Computed values

AlN (P63mc), ordered alloy with Y on 1 of 4 Al sites, wurtzite structure, neutral Al3YN4 cell of symmetry P3m1, Y fills whole (0001) planes, in tension along [0001], other stresses relaxed / RPBE (remark: the cell distorts with no load, and only one orientation of that was followed; a plane has slipped, so the cell is no longer wurtzite) / true stress at 13.2% elongation 27.6 GPa
Al₃V (I4/mmm, no. 139), D022 structure, [100] tensile loading, all other stress components relaxed to zero / RPBE (remark: past the first instability in r2SCAN) / true stress at 13.8% elongation 17.8 GPa / true stress at 14.4% elongation 17.7 GPa / true stress at 15% elongation 16.5 GPa
Co (Fm-3m), in tension along [100], other stresses relaxed / DFT-r2SCAN (remark: past the first instability in PBEsol) / true stress at 15% elongation 24.6 GPa / true stress at 17.5% elongation 27.0 GPa / true stress at 20% elongation 28.8 GPa / true stress at 21.2% elongation 29.3 GPa / true stress at 21.9% elongation 29.6 GPa / true stress at 22.5% elongation 30.0 GPa
BAs (F4̄3m, no. 216), under uniaxial tension along [211], all other stress components relaxed / DFT-r2SCAN / true stress at 15% elongation 29.7 GPa / true stress at 16.2% elongation 29.8 GPa / true stress at 17.5% elongation 29.7 GPa / true stress at 18.1% elongation 28.9 GPa / true stress at 18.8% elongation 27.9 GPa / true stress at 20% elongation 24.4 GPa
CuI (F4̄3m, no. 216), under uniaxial tension along [100], all other stress components relaxed / RPBE (remark: past the first instability in r2SCAN) / true stress at 30% elongation 7.65 GPa / true stress at 32.5% elongation 8.17 GPa / true stress at 35% elongation 8.65 GPa / true stress at 37.5% elongation 9.08 GPa / true stress at 40% elongation 9.46 GPa / true stress at 42.5% elongation 9.80 GPa
TaSi₂ (P6₂22, no. 180), C40-type structure, tensile axis [0001], uniaxial stress state / RPBE / true stress at 15% elongation 32.0 GPa
WC (P6̄m2, no. 187), WC prototype, tensile loading in the [21̄1̄0] direction at fixed hydrostatic pressure P = 4 GPa, other stresses relaxed, stress and strain referenced to equilibrium at P / DFT-PBEsol / true stress at 1% elongation 6.24 GPa / true stress at 2.5% elongation 14.9 GPa / true stress at 5% elongation 27.5 GPa / true stress at 7.5% elongation 38.2 GPa / true stress at 10% elongation 47.3 GPa / true stress at 12.5% elongation 54.4 GPa
NiAl (Pm-3m), under a constant hydrostatic tension of 2 GPa, in tension along [100], other stresses relaxed, stress and strain counted from the hydrostatic state / RPBE (remark: past the first instability in r2SCAN) / true stress at 55% elongation 33.5 GPa / true stress at 57.5% elongation 33.6 GPa / true stress at 60% elongation 33.5 GPa / true stress at 62.5% elongation 33.2 GPa / true stress at 65% elongation 32.6 GPa
Ru (P6₃/mmc, no. 194), ordered substitutional alloy with As occupying 1/16 of the Ru sites, Ru₁₅As (P6̄m2), uncharged cell, stretched in the [0001] direction with all other strains free to relax / DFT-r2SCAN (remark: run without spin, though a magnetic state lies lower at the highest stress) / true stress at 11.1% elongation 33.8 GPa / true stress at 12.5% elongation 32.9 GPa / true stress at 15% elongation 31.4 GPa
CaO (Fm3̄m, no. 225), under uniaxial tension along [100], all other stress components relaxed / DFT-r2SCAN / true stress at 1% elongation 1.94 GPa / true stress at 2.5% elongation 4.43 GPa / true stress at 5% elongation 7.61 GPa / true stress at 7.5% elongation 9.85 GPa
ZrB₂ (P6/mmm, no. 191), AlB₂-type crystal, [21̄1̄0] tensile test, cell otherwise free to relax / DFT-r2SCAN (remark: past the first instability in r2SCAN) / true stress at 27.5% elongation 59.6 GPa / true stress at 30% elongation 59.0 GPa / true stress at 32.5% elongation 57.6 GPa
TiN (Fm3̄m, no. 225), ordered substitutional alloy with Fe occupying 1/8 of the Ti sites, neutral Ti7FeN8 cell of symmetry Fm-3m, in tension along [100], other stresses relaxed / DFT-r2SCAN / true stress at 1% elongation 4.72 GPa / true stress at 2.5% elongation 10.9 GPa / true stress at 5% elongation 19.1 GPa / true stress at 7.5% elongation 25.1 GPa / true stress at 10% elongation 29.1 GPa / true stress at 12.5% elongation 31.4 GPa
MoSi₂ (P6₂22, no. 180), C40-type structure, tensile axis [101̄0], uniaxial stress state / RPBE (remark: treated as a metal, though r2SCAN gives it a small gap) / true stress at 1% elongation 3.40 GPa / true stress at 2.5% elongation 7.85 GPa / true stress at 5% elongation 13.8 GPa / true stress at 7.5% elongation 18.1 GPa / true stress at 10% elongation 20.9 GPa / true stress at 12.5% elongation 22.2 GPa
W (Im-3m), ordered alloy with Ru on 1 of 16 W sites, neutral W15Ru cell of symmetry Pm-3m, in tension along [100], other stresses relaxed / RPBE / true stress at 1% elongation 3.50 GPa / true stress at 2.5% elongation 8.25 GPa / true stress at 5% elongation 14.9 GPa / true stress at 7.5% elongation 20.0 GPa / true stress at 10% elongation 23.0 GPa / true stress at 12.5% elongation 23.8 GPa
Mo (Im3̄m, no. 229), ordered substitutional alloy with P occupying 1/16 of the Mo sites, uncharged Mo₁₅P ordered cell, symmetry Pm-3m, pulled along [100] under uniaxial stress / RPBE / true stress at 1% elongation 2.83 GPa / true stress at 2.5% elongation 6.69 GPa / true stress at 5% elongation 12.3 GPa / true stress at 7.5% elongation 16.8 GPa / true stress at 10% elongation 20.3 GPa / true stress at 11.2% elongation 21.3 GPa
GaSb (F-43m), in tension along [210], other stresses relaxed / RPBE / true stress at 15% elongation 6.86 GPa / true stress at 17.5% elongation 7.40 GPa / true stress at 20% elongation 7.82 GPa / true stress at 22.5% elongation 8.09 GPa / true stress at 25% elongation 8.09 GPa / true stress at 27.5% elongation 7.96 GPa
GaAs (F4̄3m, no. 216), ordered substitutional alloy with Te occupying 1/8 of the As sites, Ga₈As₇Te (F4̄3m), uncharged cell, stretched in the [111] direction with all other strains free to relax / DFT-PBEsol / true stress at 15% elongation 10.2 GPa / true stress at 16% elongation 10.3 GPa / true stress at 17.5% elongation 10.1 GPa / true stress at 20% elongation 8.70 GPa
NbN (Fm-3m), in uniaxial strain normal to (111), lateral lattice held / DFT-PBEsol (remark: in r2SCAN the structure is unstable, or nearly so, even before it's strained) / true stress at 18% elongation 49.6 GPa / true stress at 21% elongation 54.9 GPa / true stress at 24% elongation 60.3 GPa / true stress at 27% elongation 65.3 GPa / true stress at 30% elongation 70.0 GPa / true stress at 33% elongation 74.1 GPa
BeSe (F4̄3m, no. 216), under uniaxial tension along [100], all other stress components relaxed / RPBE / true stress at 1% elongation 0.98 GPa / true stress at 2.5% elongation 2.49 GPa / true stress at 5% elongation 5.05 GPa / true stress at 7.5% elongation 7.64 GPa / true stress at 10% elongation 10.2 GPa / true stress at 12.5% elongation 12.7 GPa
ZnS (P6₃mc, no. 186), WZ, [0001] tension, other σij = 0 / DFT-PBEsol / true stress at 1% elongation 1.28 GPa / true stress at 2.5% elongation 3.18 GPa / true stress at 5% elongation 6.20 GPa / true stress at 7.5% elongation 8.99 GPa / true stress at 10% elongation 11.4 GPa / true stress at 12.5% elongation 13.0 GPa
WSi₂ (I4/mmm, no. 139), C11b-type structure, tensile axis [111], uniaxial stress state / DFT-r2SCAN (remark: past the first instability in r2SCAN) / true stress at 12.5% elongation 39.3 GPa / true stress at 15% elongation 41.5 GPa / true stress at 17.5% elongation 42.1 GPa / true stress at 18.1% elongation 41.9 GPa / true stress at 18.8% elongation 41.5 GPa / true stress at 19.4% elongation 40.9 GPa
RhSi (P2₁3, no. 198), B20 structure, relaxed tension in the [110] direction / RPBE (remark: past the peak, where the crystal may have given way) / true stress at 8.8% elongation 10.0 GPa
HfN (Fm3̄m, no. 225), under uniaxial tension along [110], all other stress components relaxed / DFT-PBEsol / true stress at 15% elongation 40.3 GPa / true stress at 17.5% elongation 43.7 GPa
VSi2 (P6222), C40 structure, in tension along [10-10], other stresses relaxed / DFT-PBEsol / true stress at 1% elongation 3.58 GPa / true stress at 2.5% elongation 8.35 GPa / true stress at 5% elongation 14.8 GPa / true stress at 7.5% elongation 19.7 GPa / true stress at 10% elongation 23.2 GPa / true stress at 12.5% elongation 25.5 GPa
AlCo (Pm3̄m, no. 221), relaxed [111] tensile loading at a fixed hydrostatic pressure of −2 GPa, stress and strain measured from equilibrium at that pressure / RPBE / true stress at 1% elongation 2.93 GPa / true stress at 2.5% elongation 6.83 GPa / true stress at 5% elongation 12.1 GPa / true stress at 7.5% elongation 16.2 GPa / true stress at 10% elongation 19.2 GPa / true stress at 12.5% elongation 21.4 GPa
CoFe (Pm-3m), in tension along [100], other stresses relaxed / RPBE / true stress at 13.2% elongation 12.0 GPa / true stress at 15% elongation 11.6 GPa
ZrBaO₃ (Pm3̄m, no. 221), cubic perovskite, uniaxial tension along [111], lateral stresses relaxed / RPBE (remark: past the first instability in r2SCAN) / true stress at 37.5% elongation 44.1 GPa / true stress at 40% elongation 45.2 GPa / true stress at 42.5% elongation 46.0 GPa / true stress at 45% elongation 46.6 GPa / true stress at 47.5% elongation 46.9 GPa / true stress at 50% elongation 47.1 GPa
ZrO₂ (P4₂/nmc, no. 137), tetragonal phase, pulled along [100] with every other stress component zero / DFT-PBEsol (remark: past the first instability in r2SCAN) / true stress at 2.5% elongation 5.56 GPa / true stress at 5% elongation 10.6 GPa / true stress at 7.5% elongation 14.9 GPa / true stress at 10% elongation 18.4 GPa / true stress at 12.5% elongation 20.9 GPa / true stress at 15% elongation 22.1 GPa
SnAu (P6₃/mmc, no. 194), NiAs-type crystal, [0001] tensile test, cell otherwise free to relax / RPBE / true stress at 7.5% elongation 2.81 GPa / true stress at 10% elongation 2.61 GPa
LiF (Fm3̄m, no. 225), under uniaxial tension along [110], all other stress components relaxed / DFT-PBEsol (remark: past the first instability in r2SCAN) / true stress at 30% elongation 12.9 GPa / true stress at 32.5% elongation 12.7 GPa
HfSi₂ (Cmcm, no. 63), C49 (axes c < a < b), relaxed uniaxial tension in the [010] direction / DFT-PBEsol / true stress at 15% elongation 17.2 GPa / true stress at 17.5% elongation 18.7 GPa / true stress at 20% elongation 19.5 GPa / true stress at 21.4% elongation 19.6 GPa / true stress at 22.5% elongation 19.5 GPa / true stress at 23.8% elongation 19.2 GPa
BP (F4̄3m, no. 216), under uniaxial tension along [111], all other stress components relaxed / DFT-r2SCAN / true stress at 1% elongation 4.17 GPa / true stress at 2.5% elongation 10.0 GPa / true stress at 5% elongation 18.7 GPa / true stress at 7.5% elongation 25.8 GPa / true stress at 10% elongation 31.3 GPa / true stress at 12.5% elongation 34.9 GPa